Computed values

With r²SCAN, we obtain for Y2SbAs in P4/mmm a mass density of 5.678 g/cm³, an average distance from each atom to its closest neighbor of 3.013 Å, a mean Sb–neighbor distance (6 nearest neighbors) of 3.014 Å and a mean As–neighbor distance (6 nearest neighbors) of 3.014 Å.